Cu3SbS4 (P-43m) | SevenNet-l3i5 (machine-learned potential) | Voigt–Reuss–Hill shear modulus 17.27 GPa | Young's modulus E in the Hill approximation 47.73 GPa | second-order elastic constant C11 80.64 GPa | second-order elastic constant C12 60.95 GPa | second-order elastic constant C44 25.14 GPa | Poisson's ratio ν_H in the Hill approximation 0.382
TlTeS (P1), +1.5% (001) biaxial strain | PBEsol (remark: without LO-TO splitting) | highest Γ-point phonon frequency 315 cm-1
Ni2Nb (Cmcm), +1.6% (001) biaxial strain | r²SCAN | longest Ni–neighbour distance in the first coordination sphere 2.895 Å | lattice strain perpendicular to the (001) planes -1.602 %
CuCo2Pt6W3 (Cmmm) | SevenNet-l3i5 (machine-learned potential) | Voigt–Reuss–Hill shear modulus 97.67 GPa | Young's modulus E in the Hill approximation 258.9 GPa | maximum zone-centre vibrational frequency of the computational cell 205.1 cm-1 | ΔH_mix relative to WPt2Cu (P4/mmm) and WPt2Co (P4/mmm) 4.435 meV/atom | Poisson's ratio ν_H in the Hill approximation 0.326 | aggregate compressional wave velocity V_P 4.542 km s⁻¹
Al4GaSb5 (R3m) | r²SCAN | ΔH_f -0.26 eV per atom
Mn2Sn2S3Te (Pm) | HSE06 | calculated energy gap 1.55 eV
TaTiHf3NbSi4 (Pm) | r2SCAN+D3(BJ) | atomic volume 16.4 Å3/atom
InAl3P2Bi2 (Cmm2) | PBEsol (remark: without LO-TO splitting) | highest Γ-point phonon frequency 367 cm-1
Cu5Pd3 (Cmmm), ε_[001] = +2.4%, uniaxial | r²SCAN | calculated energy gap 0.00 eV
AuRb2I (P4/mmm) | r²SCAN | lowest zone-centre optic mode frequency (negative when imaginary) 36.25 cm-1
Ti2CoGe (F-43m) | SevenNet-0 (machine-learned potential) | second-order elastic constant C11 125.9 GPa | second-order elastic constant C12 146.5 GPa | second-order elastic constant C44 -2153 GPa
TiSi3C4 (P-4m2) | r²SCAN (remark: doubtful) | electron effective mass m* 0.37 mₑ